Calculated properties

At the optB88-vdW//rev-vdW-DF2 level, CH3OH on Ru(0001) with 1.3 DMBD nm⁻² preadsorbed (1.59 nm² cell, dmbd: 2,3-dimethylbutadiene) (remark: the same calculation in rev-vdW-DF2 missed its lab check on clean surfaces; the clean surface's cell may differ in width) shows a weakening of adsorption relative to the clean surface (positive if weaker) of 0.10 eV.
At the harmonic transition-state theory on r2SCAN+rVV10//rev-vdW-DF2 level, the reaction RhCp(CO)2* + H* → Rh(CO)2* + CpH* on Rh(111) (remark: the same calculation in rev-vdW-DF2 missed its lab check on barriers; a ligand is bound by another atom than usual; the path may rise further; only an estimate, as no saddle converged; the slab's lower magnetic state isn't used) shows a log₁₀(k_−1/s⁻¹), reverse step, per site with θ = 1 for each reacting adsorbate, T = 300 °C of 7.8.